DFT results

monoclinic C₁₄H₁₄Cl₂N₂O₄Zn in C2/c / r2SCAN+rVV10 shifted to the HSE06 gap / long-wavelength limit of the optical refractive index n∞: 1.74 / optical permittivity ε_opt: 3.04 / index of refraction at 589 nm: 1.79 / optical birefringence (λ → ∞): 0.133 / Δn at 589 nm: 0.150 / Abbe's number: 22
trigonal lithium thorium bromide (Li₂ThBr₆) in P3̄1m / r2SCAN+rVV10 / mean net atomic charge of Li from Bader analysis: 0.91 e / mean net atomic charge of Th from Bader analysis: 2.45 e / mean net atomic charge of Br from Bader analysis: -0.71 e
Sr4Ag2Mn3O8Se2 in I4/mmm / DFT-r2SCAN (remark: metallic, and in good metals electrons carry most of the heat) / bulk modulus divided by modulus of rigidity: 1.95 / longitudinal sound velocity: 5.40 km s⁻¹ / S-wave velocity VS: 2.98 km s⁻¹ / average sound speed v_avg: 3.32 km s⁻¹ / Debye temperature θD: 403 K / theoretical minimum κL: 1.1 W m⁻¹ K⁻¹
monoclinic molybdenum cobalt phosphide (MoCoP) in P2₁/m / DFT-r2SCAN / average QTAIM atomic volume of Mo: 12.9 Å^3 / average QTAIM atomic volume of Co: 9.9 Å^3 / average QTAIM atomic volume of P: 13.0 Å^3